At the DFT (r2SCAN) level, tetragonal Ti2SrSb2O in #123 shows a ρ of 5.53 g/cm^3, an energy relative to competing phases of -9 meV/atom, an energy of cohesion of 4.71 eV/atom and a DOS at EF of 0.10 per eV per atom.
According to r2SCAN+U, tetragonal MnRbO2 in #122 has a ρ of 4.23 g/cm^3 and a DOS at EF of 0.34 per eV per atom.
At the DFT (r2SCAN) level, orthorhombic Ti3SbN in #63 shows a ρ of 6.25 g/cm^3, an energy of cohesion of 5.39 eV/atom and a DOS at EF of 0.76 per eV per atom.
According to DFT (r2SCAN), cubic SnNiGd in #216 has a ρ of 8.36 g/cm^3, an energy relative to competing phases of 70 meV/atom, an energy of cohesion of 4.56 eV/atom and a DOS at EF of 1.37 per eV per atom.
At the DFT-PBE level, cubic chromium nitride (CrN) in #221 shows a ρ of 5.91 g/cm^3, an energy of cohesion of 4.94 eV/atom and a DOS at EF of 0.69 per eV per atom. Measurements on CrN (NaCl type, Fm-3m) find a cohesive energy of 5.14 eV per atom. Measurements on CrN (fcc, Fm-3m) find a density of 6.12 g/cm³.
According to r2SCAN+U, MoTcF7 in C2 has a ρ of 4.46 g/cm^3 and an energy relative to competing phases of 50 meV/atom.
According to DFT (r2SCAN), orthorhombic InPt2Th2 in #65 has a ρ of 13.03 g/cm^3, an energy relative to competing phases of 80 meV/atom, an energy of cohesion of 6.25 eV/atom and a DOS at EF of 0.73 per eV per atom.
According to r2SCAN+rVV10, tetragonal HgAgCs2F6 in #139 has a ρ of 6.21 g/cm^3, an energy relative to competing phases of 5 meV/atom and an energy of cohesion of 3.26 eV/atom.